Q: What does DFT (r2SCAN) give for Mg4TiSnO8 (F-43m) ([110]–[001] shear strain: +1.5%)?
A: The elastic strain energy is 0.786 meV/atom and the shearing stress (τ) is 1.552 GPa.

Task: estimate the SevenNet-l3i5 (machine-learned potential) result for TaMoIn6 (P4/mmm) ((100) biaxial strain, ε_∥ = +1.5%, ε_⊥ = 0).
Answer: elastic strain energy 5.890 meV/atom and mean in-plane stress σ_∥ (positive = tensile) 2.870 GPa